DFT results

PBEsol on r²SCAN+rVV10 geometries gives a free-standing (111) film of 6 cation layers cut from cubic (fluorite, Fm-3m) CeO2 (1×2 cell, bare, doped with 1 Zr for Ce per 102 Å² cell, dopants in the outermost cation layer) (remark: not checked against measurements) a solution energy (taking up monoclinic ZrO2 and giving off fluorite CeO2) of 0.753 eV per Zr and a vacuum-level step change ΔΔE_vac (doped minus undoped, dopant side minus opposite side) of 0.02 eV.

r2SCAN predicts that an In atom (bonded to 5 O; to 6 O without the defect; 3.68 Å from the defect) at interstitial H (charge -1; as H on metal; nearest metals Zn at 1.6 Å, Zn at 1.8 Å, Zn at 2.5 Å, In at 2.9 Å and Zn at 3.3 Å) in amorphous InZnO_x (In/Zn = 1/2) (remark: such values missed their lab check, which had only other elements; a learned potential made the glass; usually not the lowest form at this charge) has a ¹¹⁵In NQCC (C_Q) of 275 MHz and an electric field gradient asymmetry parameter of 0.74.

r²SCAN+rVV10//rev-vdW-DF2 predicts that the reaction CH4* → CH3* + H* on Si-terminated C54-TiSi2(111) precovered with 10.3 CH3 per nm² (1.36 nm² surface supercell) (remark: the same calculation in rev-vdW-DF2 missed its lab check on clean surfaces' barriers; the layer has a lower arrangement that the search missed; the barrier may be too high, as the path starts above the reactants' lowest state; the surface itself rearranges; counts from the reactant's rearranged layer; the top may be too high, as its layer is in a higher form than the reactant's; may include a further rebuilding of the surface) has an energy of the activated complex relative to the reactant in the gas phase of 3.19 eV and a coverage-induced shift of the transition-state energy from its clean-surface value, both relative to the gas phase of 1.88 eV.

HISS predicts that a fluorine substitutional on sulfur in 2H-MoS₂ (space group No. 194) (net spin moment: 0 μB for charge +1, 1 μB for charge 0) (remark: the carrier changes its orbital on the way; such barriers missed their lab check, and real ones can be far lower) has a Marcus electron-capture barrier, q = +1 of 0.17 eV, a ΔE_b for hole capture, q = 0 (classical, from potential energy curves along the configuration coordinate) of 0.00 eV and a Marcus-theory energy barrier to hole capture, initial charge 0 of 0.01 eV.

HSE06 ΔSCF predicts that a C atom (bonded to 4 Si at 1.87 to 2.01 Å; 2.9 Å from the defect's centre; 1.5 Å into the 4H-SiC from the interface at the Si face (0001) of 4H-SiC) at a C vacancy (charge 0; 3.8 Å into the 4H-SiC from the interface at the Si face (0001) of 4H-SiC) in a stack of SiO₂ on the polar planes of SiC (4H polytype) (remark: atoms' shifts narrowly missed their lab check; one small model of the interface) has a ΔBE(C 1s) vs. the interior average of defect-free 4H-SiC of 0.38 eV.

LAK on r²SCAN geometries gives ZnSe (F-43m) with Al on 6.25% of the Zn sites (1.4×10²¹ cm⁻³) (periodic array of neutral dopants, at the undoped r2SCAN lattice, no spin-orbit coupling) (remark: not checked against measurements) a band velocity at E_F normalised to the undoped value after correction for band folding by the dopant array of 0.99, an unfolded spectral weight at the Fermi level of 96 %, an Al contribution to the band at the Fermi level of 6.0 % and a projected weight of the undoped band on the atom to be replaced, at the Fermi surface of 3.6 %.

HSE06 on r²SCAN+rVV10 geometries predicts that planar-constrained hexagonal h-GaN with 8.33% of the cations replaced by Zn and 8.33% by Hf (lattice-matched in plane to wurtzite (0001), biaxially strained by +2%, one SQS supercell (Ga₄₀Zn₄Hf₄N₄₈)) (remark: this method missed its lab check) has a calculated band gap (counting any defect levels) of 2.60 eV.

HSE06 on r²SCAN geometries predicts that a Zn atom (bonded to 5 O; 2.79 Å from the defect) at an O vacancy holding one H (charge +1; as H on metal; the missing O was bonded to 2 Ga and 1 Zn; nearest metals Ga at 1.7 Å, Zn at 2.1 Å, Ga at 2.8 Å, Zn at 2.9 Å and In at 3.4 Å) in amorphous In-Ga-Zn oxide (In:Ga:Zn = 2:1:2) (remark: such values missed their lab check; a learned potential made the glass; includes a lasting rearrangement of the glass) has a C_Q(⁶⁷Zn) of -22.7 MHz.

rev-vdW-DF2 gives a parallel bilayer of WS2 sliding from AbA BcB to AbA CaC stacking (under a vertical pressure of 2 GPa, sites lettered from the bottom, anions in capitals) (remark: not checked against measurements) a peak interlayer shear stress τ_max of 856 MPa.

r²SCAN+rVV10 on rev-vdW-DF2 geometries predicts that an ordered monolayer of the carboxylic acid C11H5F17O2 (R-COOH → RCOO* + ½ H2, R = 1H,1H,2H,2H-perfluorodecyl) on bare θ-TaN(0001), ending in Ta (3.36 molecules per nm², 1 per cell) (remark: this kind of calculation missed its lab check; such changes were mostly too negative; a carboxylate has bent over, and binds through its carbon too) has a work function change upon coating of -0.68 eV.

harmonic transition-state theory on rev-vdW-DF2 predicts that the reaction PtCl2(CO)2* → PtCl2(CO)* + CO* on Si-terminated PtSi(011) (axes b < a < c) precovered with 15.8 Si per nm² (1.58 nm² surface supercell) (remark: this method missed its lab check on clean surfaces' barriers; the surface itself rearranges; an adsorbed state may be short-lived; the search may have missed a lower arrangement of the layer; only an estimate, as no saddle converged; may be too fast, as any rise to the separated fragments isn't counted) has a log10 k_fwd (s⁻¹) at 200 °C of 9.5, a log10 k_fwd (s⁻¹) at 300 °C of 10.4 and a log10 k_fwd (s⁻¹) at 400 °C of 11.1.

HSE06 on r²SCAN geometries predicts that an O atom (bonded to 2 Ga and 1 Zn; 3.21 Å from the defect) (the higher in coupling of 2 such) at an O vacancy holding one H (charge -1; as H on metal; the missing O was bonded to 3 Ga; nearest metals Ga at 1.6 Å, Ga at 1.7 Å, Ga at 2.1 Å, Ga at 3.2 Å and Ga at 3.6 Å) in amorphous Ga-Zn oxide (Ga:Zn = 5:1) (remark: such values missed their lab check; a learned potential made the glass; metals trap two of the electrons; the sign means little, as η is near 1) has a ¹⁷O quadrupolar coupling constant C_Q of 5.54 MHz.

LAK on r²SCAN geometries predicts that an O atom (bonded to 1 In and 2 Ga; 3.67 Å from the defect) at interstitial H (charge -1; as a hydroxyl; nearest metals Ga at 2.5 Å, Ga at 2.5 Å, Ga at 2.6 Å, Ga at 2.6 Å and Ga at 3.0 Å) in amorphous InGaO_x (In/Ga = 1/5) (remark: such values missed their lab check; a learned potential made the glass; metals trap two of the electrons, and in HSE06 such forms are almost never as stable as charge +1) has a ¹⁷O quadrupolar coupling constant C_Q of 4.50 MHz.

PBE0-D4//rev-vdW-DF2 gives solid Pb(C9H16NS2)2 (C9H16NS2 has SMILES CCN(C(=S)[S-])C1CCCCC1) (molecular crystal, space group P1̄, Z = 2 in the primitive cell) (remark: the same calculation in rev-vdW-DF2 missed its lab check on differences between like compounds; melting and decomposition are ignored; this method overstates metal-organics' vapor pressures, on average over tenfold) a log₁₀(P_sat/Pa) at 25 °C of -12.0, a log₁₀(P_sat/Pa) at 275 °C of 2.2, a log₁₀(P_sat/Pa) at 325 °C of 3.6, a log₁₀(P_sat/Pa) at 375 °C of 4.8 and an equilibrium sublimation temperature at p = 1 Torr of 545 K.

rev-vdW-DF2 predicts that subsurface Si interstitial in Al-terminated γ-TiAl(110) (indices of the four-atom cell, 1.5 Si atoms/nm², most stable site up to 2.15 Å deep) (remark: this method missed its lab check on pure metals; a whole plane shifted sideways, so it may depend on the slab's size; metastable, as a structure with a displaced host atom lies over 1 eV lower) has an absorption energy (Si taken from solid Si, negative if exothermic) of 1.98 eV.

RPBE on r²SCAN geometries gives beryllium diffusing by the vacancy mechanism in AlTi₂C (space group No. 194) (on the Al sublattice, in a pair with one Al vacancy) (remark: the same calculation in r2SCAN missed its lab check) an E_a for diffusion at constant c_v of 0.78 eV.